Computed values

EuBi2O4Cl (P4/mmm, no. 123), neutral point defect Va_Eu, simulation box of 32 atoms
functional: HSE06
net spin moment of the cell: 15 μB
largest spin moment on one atom: 5.957 μB

Zr5S2Se8 (C2/m, no. 12), neutral point defect Va_Se (site 4 of 4), simulation box of 30 atoms
functional: r2SCAN+D3(BJ)-ATM
remark: doubtful: the moment doesn't fit the electron count, so bands are partly filled on this k-mesh
net spin moment of the cell: 1.108 μB
largest spin moment on one atom: 0.289 μB

VPd4Ni3Ge4 (P-4m2, no. 115), point defect Al_Ni (site 3 of 3), 1 in every 12 substituted
functional: PBEsol
remark: doubtful
net spin moment of the cell: 5.993 μB

monoclinic LaTaO4, point defect Pb_Ta, 12.5% Pb-doped
functional: r2SCAN
net spin moment of the cell: 1 μB
largest spin moment on one atom: 0.439 μB

CuSnBiSe3 (P21/m, no. 11), neutral point defect Cu_Sn, simulation box of 24 atoms
functional: LDA
remark: doubtful
net spin moment of the cell: 0.001 μB
largest spin moment on one atom: 0.000 μB

Mo2STe3 (P-6m2, no. 187), point defect Fe_Mo (site 1 of 3), 1 in every 12 substituted
functional: rVV10
remark: doubtful
net spin moment of the cell: 2.038 μB

GaAlBN3 (Cc, no. 9), neutral point defect Va_B, simulation box of 36 atoms
functional: PBEsol
remark: doubtful: the cell, or its vacuum, may be too small for this result
net spin moment of the cell: 1 μB
largest spin moment on one atom: 0.314 μB

Li2CuRhO4 (P2/m, no. 10), neutral point defect Li_Rh, simulation box of 32 atoms
functional: r2SCAN
net spin moment of the cell: 4 μB
largest spin moment on one atom: 0.747 μB